{"formula": "BiSF", "sg": "Pnma", "xc": "rVV10", "lattice constant a [Å]": 6.776, "lattice constant b [Å]": 3.981, "lattice constant c [Å]": 8.685, "density [g/cm³]": 7.372, "mean distance to the nearest neighbour [Å]": 2.542, "mean spacing of the layers [Å]": 4.342}
{"formula": "CaRuPb₂O₆", "sg": "P2₁/c", "case": "neutral Vac_Pb, 40 atoms per supercell, pure elements as reference", "xc": "SevenNet-l3i5 (machine-learned potential)", "formation energy [eV]": 2.90}
{"formula": "Y₅Rh₂Sn", "sg": "Fmmm", "case": "neutral Vac_Sn, supercell of 32 atoms", "xc": "r2SCAN meta-GGA", "mean outward shift of the defect site's first shell of neighbours [Å]": 0.032, "largest shift of a host atom [Å]": 0.107}
{"formula": "MgHg2Zn2Te5", "sg": "I-4m2", "case": "(100) surface, 8.9 Å film", "xc": "r2SCAN meta-GGA", "electron affinity [eV]": 3.97}
{"formula": "AgIn₈(100) surface", "sg": "I4/mmm", "case": "d_slab = 14.7 Å", "xc": "DFT (PBEsol)", "remark": "doubtful", "density of states within about 0.2 eV of the Fermi level [states/eV per atom]": 0.429}
{"formula": "Sc3In2GaN6", "sg": "Pm", "case": "Zr substituting for Sc (site 3 of 3), 1 in 12", "xc": "BEEF-vdW", "remark": "doubtful: it includes the strain energy of another functional's geometry", "substitution energy [eV]": 0.65}
{"formula": "In₃P₂As", "sg": "Pmm2", "xc": "PET-OMat-S (machine-learned potential)", "elastic Debye temperature [K]": 270.3}
{"formula": "Sn₂HgBi₂", "sg": "P4/mbm", "xc": "r2SCAN meta-GGA", "lattice constant a [Å]": 8.774, "lattice constant c [Å]": 3.986, "density [g/cm³]": 9.266, "mean distance to the nearest neighbour [Å]": 3.249, "shortest distance between two atoms [Å]": 3.217}
{"formula": "Y₅Sc₄Rh₄(101) surface", "sg": "I4/m", "case": "d_slab = 7.8 Å", "xc": "HSE06 hybrid DFT", "theoretical band gap [eV]": 0.00}
{"formula": "Sr2ScSbO6", "sg": "P21/c", "case": "(010) surface, 11.4 Å film", "xc": "HSE12s", "ionization energy [eV]": 7.19}
{"formula": "Co2AuCuSn4", "sg": "P-3m1", "case": "(10-10) surface, 10.5 Å film", "xc": "optB88-vdW", "work function [eV]": 4.45}
{"formula": "Ni₂In₃", "sg": "P3̄m1", "xc": "r2SCAN+rVV10", "density of states within about 0.4 eV of the Fermi level [states/eV per atom]": 0.328}